DFT results

formula & space group & functional & mixing enthalpy with respect to Cm In$_3$Ga$_5$As$_8$ and Cm Al$_3$Ga$_5$As$_8$ [meV/atom] \\
\hline
ordered Al$_{0.125}$In$_{0.25}$Ga$_{0.625}$As & Cm, monoclinic & DFT-LDA & 4.982 \\